r²SCAN+rVV10 gives the (1 1 0) facet of (O2)NbF6 [Immm] (remark: perhaps lowered by a distortion) a specific surface energy of 0.17 J m-2. r²SCAN predicts that the (3 1 1) facet of rock-salt tantalum(III) nitride (remark: perhaps lowered by a distortion) has a specific surface energy of 1.20 J m-2. r²SCAN predicts that the (211) surface of MnSiB [I4mm] (no spin) (remark: may be polar) has a specific surface energy of 2.36 J m-2. r²SCAN+rVV10 gives the (0 1 0) facet of CsKPdP2 [Cmcm] a specific surface energy of 0.40 J m-2. r²SCAN predicts that the (1 0 0) facet of AcHO [Pnma] has a specific surface energy of 0.72 J m-2. r²SCAN gives the (1 0 1) facet of Ni15Zn4As [P4/mmm] a specific surface energy of 2.19 J m-2. r²SCAN predicts that the (2 1 0) facet of AgScSe2 [Fd-3m] (remark: perhaps lowered by a distortion) has a specific surface energy of 0.45 J m-2. r²SCAN+rVV10 gives the (100) surface of defect chalcopyrite CdAl2Te4 [I-4] a specific surface energy of 0.55 J m-2. r²SCAN predicts that the (11-20) surface of Na12Sr2Ca(CN2)9 [P-3m1] (remark: perhaps lowered by a distortion) has a specific surface energy of 0.79 J m-2. r²SCAN+rVV10 gives the (01-15) facet of BaSn7S8 [R3] (remark: perhaps lowered by a distortion) a specific surface energy of 0.45 J m-2. r²SCAN predicts that the (10-14) facet of Ag3NSeO3 [R3c] (remark: may be polar) has a specific surface energy of 0.61 J m-2. r²SCAN gives the (1 0 -1) facet of NiPd3O8 [C2/m] (spin-unpolarized) a specific surface energy of 1.12 J m-2.